Simulation summary

With CCSD(T)//ωB97X-D3(BJ), we obtain for the gas-phase ion-pair formation e⁻ + Si(iBu)Cl2 → Si(iBu)Cl⁺ + Cl⁻ + e⁻ (remark: not checked against measurements) an Eth (thermochemical, 0 K) of 8.01 eV.